HSEsol gives the cesium gold sulfide CsAu3S2 (P-3m1) a calculated energy band gap of 2.7 eV.
HSE06 gives the sodium platinum hydride Na2PtH2 (I4/mmm) (no spin) a calculated energy band gap of 0.0 eV.